First-principles data

HSE predicts that Ni in an interstitial position in zincblende SiC (remark: a lower state may be missing; this method missed its lab check on levels) has a ZPL position for electron capture by a center of charge +1 of 1.57 eV, a Franck–Condon relaxation energy on electron trapping by the +1 charge state of 0.33 eV, a ⟨ħω⟩ (e⁻ capture, initial q = +1) of 94 meV, a lower bound on the Huang–Rhys factor S for electron capture in charge state +1 of 3.5, a classical barrier for nonradiative electron capture in the +1 charge state of 1.16 eV and a luminescence peak if a centre of charge +1 captures an electron radiatively of 1.24 eV. r2SCAN with HSE06 band edges gives W on Al's site in alpha-AlF3 (R-3c) a zero-phonon transition energy for hole capture by the q = 0 defect of 5.51 eV, a reorganisation energy λ for hole capture by a centre of charge 0 of 1.44 eV, a mean phonon energy of the q → q + 1 hole-capture transition with q = 0 of 83 meV, a lower limit on the Huang–Rhys factor for hole capture by a center of charge 0 of 17.4, a classical barrier for nonradiative hole capture in charge state 0 of 2.86 eV and an emission linewidth at room temperature for hole capture by the 0 charge state of 0.85 eV. DD-RSH-CAM gives Si on Zr's site in HfZrO4 (Cmmm) a ZPL position for electron capture by a center of charge +1 of 4.65 eV, a Franck–Condon relaxation energy on electron trapping by the +1 charge state of 1.62 eV, a ⟨ħω⟩ (e⁻ capture, initial q = +1) of 55 meV, a lower bound on the Huang–Rhys factor S for electron capture in charge state +1 of 29.7, a classical barrier for nonradiative electron capture in the +1 charge state of 1.43 eV and a luminescence peak if a centre of charge +1 captures an electron radiatively of 3.04 eV. DD-RSH-CAM predicts that Co in an interstitial position in monoclinic ZrO2 (P2_1/c) (remark: a lower state may be missing; this method missed its lab check on levels) has a zero-phonon transition energy for hole capture by the q = +1 defect of 4.39 eV, a reorganisation energy λ for hole capture by a centre of charge +1 of 1.06 eV, a mean phonon energy of the q → q + 1 hole-capture transition with q = +1 of 66 meV, a lower limit on the Huang–Rhys factor for hole capture by a center of charge +1 of 15.9, a classical barrier for nonradiative hole capture in charge state +1 of 2.63 eV and a peak photon energy emitted if hole capture by the +1 charge state is radiative of 3.33 eV. r2SCAN with HSE06 band edges predicts that Ta in an interstitial position in diamond-cubic Ge (Fd-3m) (remark: an unsure finite-size correction; a lower state may be missing; this method missed its lab check on levels) has a zero-phonon transition energy for hole capture by the q = 0 defect of 0.52 eV. r2SCAN with HSE06 band edges + a polaron self-interaction correction predicts that a substitutional B impurity at the Hf site in ferroelectric orthorhombic HfO2 (remark: a charge may not be stable; this method missed its lab check on levels) has a ZPL position for electron capture by a center of charge 0 of 4.91 eV, a Franck–Condon relaxation energy on electron trapping by the 0 charge state of 1.20 eV, a ⟨ħω⟩ (e⁻ capture, initial q = 0) of 56 meV, a lower bound on the Huang–Rhys factor S for electron capture in charge state 0 of 21.4, a classical barrier for nonradiative electron capture in the 0 charge state of 2.84 eV and an emission bandwidth at room temperature for electron capture by a center of charge 0 of 0.69 eV. HSE predicts that a substitutional Ru impurity at the Al site in rhombohedral LaAlO3 (R-3c) has a ZPL position for electron capture by a center of charge +1 of 2.84 eV, a Franck–Condon relaxation energy on electron trapping by the +1 charge state of 0.94 eV, a ⟨ħω⟩ (e⁻ capture, initial q = +1) of 83 meV, a lower bound on the Huang–Rhys factor S for electron capture in charge state +1 of 11.3, a classical barrier for nonradiative electron capture in the +1 charge state of 0.96 eV and a luminescence peak if a centre of charge +1 captures an electron radiatively of 1.90 eV.